A C atom (bonded to 2 H and 2 C; 4.2 Å above the adsorbate-free surface's top heavy atom) of intact adsorbed HexSH on clean Mo(110) (coverage 0.89 per nm²) was studied in r²SCAN ΔSCF on r²SCAN+rVV10 geometries (remark: its lab check passed, but had no case like this; at best metastable, as a reacted form is lower; the hole is probably overscreened in this small cell; a charge-transfer final state, so the main line may lie higher), where its C 1s core-level binding energy (CLBE, Fermi-level reference, aligned to one measured peak) equals 285.64 eV.
A C atom (bonded to 3 H and N; one of 6 alike) of intact adsorbed SiH(NMe2)3 on bare RuAl (110) substrate (coverage 1.00 per nm²) was studied in r²SCAN ΔSCF on r²SCAN+rVV10 geometries (remark: its lab check passed, but had no case like this; at best metastable, as a reacted form is lower; the hole is probably overscreened in this small cell), where its C 1s core-level binding energy (CLBE, Fermi-level reference, aligned to one measured peak) equals 286.03 eV.
A C atom (bonded to 3 H and C; one of 3 alike) of intact adsorbed AlEt3 on Ru(0001) surface with a 1/4 ML p(2×2) oxygen adlayer in hcp hollow sites (coverage 0.99 per nm²) was studied in RPBE ΔSCF on r²SCAN+rVV10 geometries (remark: its lab check passed, but had no case like this), where its C 1s core-level binding energy (CLBE, Fermi-level reference, aligned to one measured peak) equals 283.88 eV.
Within r²SCAN ΔSCF on r²SCAN+rVV10 geometries, a C atom (in C4H11NSi; bonded to 2 H and Si) of the adsorbed product of the step O-SiMe2(NMe2)* + H → O-SiMe(NMe2)(CH2)* + H2 (earlier: SiMe2(NMe2)2 binds at O-H and loses NMe2 as HNMe2) on (101) surface of α-cristobalite SiO2 with a single-silanol density of 4.9 nm⁻² (coverage 0.61 per nm²) (remark: its lab check passed, but had no case like this; the product may have lower forms; less sure, as electrons probably drifted into a level that the hole pulls down; about the mean of a spin-split line) is found to have an EB(C 1s) (adsorbate-free surface E_vac = 0, calibrated to one experimental line) of 290.66 eV.
A C atom (bonded to 3 C and Ru; one of 3 alike) of intact adsorbed (2,4-dimethylpentadienyl)(ethylcyclopentadienyl)ruthenium on clean W(110) (coverage 0.88 per nm²) was studied in RPBE ΔSCF on r²SCAN+rVV10 geometries (remark: its lab check passed, but had no case like this; partly dissociated, with a bond stretched by over 18%), where its C 1s core-level binding energy (CLBE, Fermi-level reference, aligned to one measured peak) equals 284.93 eV.
A C atom (bonded to H, N and C, and to Si of the surface; one of 2 alike) of intact adsorbed pyrrole on bare Si(100) in the p(2×2) buckled-dimer reconstruction (coverage 0.85 per nm²) was studied in r²SCAN ΔSCF on r²SCAN+rVV10 geometries, where its EB(C 1s) (adsorbate-free surface E_vac = 0, calibrated to one experimental line) equals 289.83 eV.
A C atom (bonded to O and S, and to Ir of the surface) of intact adsorbed COS on Ir(111), with a quarter layer of O in fcc hollows (2×2) (coverage 0.98 per nm²) was studied in r²SCAN ΔSCF on r²SCAN+rVV10 geometries (remark: its lab check passed, but had no case like this; at best metastable, as a reacted form is lower), where its C 1s core-level binding energy (CLBE, Fermi-level reference, aligned to one measured peak) equals 285.57 eV.
A C atom (bonded to O and Co; one of 2 alike) of gaseous dicarbonyl(cyclopentadienyl)cobalt (CoCp(CO)2) (isolated molecule) was studied in RPBE ΔSCF on r²SCAN+rVV10 geometries, where its carbon 1s ionisation energy referred to the vacuum level and calibrated against one measured line equals 292.54 eV and its C 1s binding energy shift relative to C bonded to 4 H in gas-phase CH4 equals 1.70 eV.
A C atom (in C4H10Al; bonded to 2 H, C and Al; one of 2 alike) of the adsorbed product of the step O-H* + AlEt3 → O-AlEt2* + C2H6 on α-Al2O3 (0001) (hydroxylated, bridging OH: 15.3 nm⁻²) (coverage 0.73 per nm²) was studied in HSE06 ΔSCF on r²SCAN+rVV10 geometries (remark: its lab check passed, but had no case like this; the product may have lower forms), where its EB(C 1s) (adsorbate-free surface E_vac = 0, calibrated to one experimental line) equals 287.64 eV.
A C atom (bonded to 2 H, C and S) of intact adsorbed EtSH on clean Co(0001) (coverage 1.19 per nm²) was studied in RPBE ΔSCF on r²SCAN+rVV10 geometries (remark: its lab check passed, but had no case like this; at best metastable, as a reacted form is lower), where its C 1s core-level binding energy (CLBE, Fermi-level reference, aligned to one measured peak) equals 285.09 eV.
Within RPBE ΔSCF on r²SCAN+rVV10 geometries, a C atom (bonded to 3 H and C; one of 4 alike) of intact adsorbed Hf(NEtMe)4 on bare CoSi2(111), ending in a Si-Co-Si trilayer (coverage 0.91 per nm²) (remark: its lab check passed, but had no case like this; the hole is probably overscreened in this small cell) is found to have a C 1s core-level binding energy (CLBE, Fermi-level reference, aligned to one measured peak) of 285.45 eV.
A C atom (bonded to O and 2 C; C-O 1.25 Å, C-C 1.43 to 1.53 Å) of gaseous 2,2,6,6-tetramethyl-3,5-heptanedione (enol) (Hthd) (isolated molecule) was studied in RPBE ΔSCF on r²SCAN+rVV10 geometries, where its carbon 1s ionisation energy referred to the vacuum level and calibrated against one measured line equals 292.07 eV and its C 1s binding energy shift relative to C bonded to 4 H in gas-phase CH4 equals 1.23 eV.